Calculated properties

r2SCAN+SOC gives Nb2Ru2CN in Imma (remark: doubtful) a mixing energy relative to NbRuN and NbRuC in the P4/nmm structure of 0.216 meV atom⁻¹. DFT-PBEsol gives tetragonal Nb4Ru4C3N in I4mm, no. 107 (remark: doubtful: the cell and its end members may not have kept one structure) a mixing energy relative to NbRuN and NbRuC in the P4/nmm structure of -1.388 meV atom⁻¹.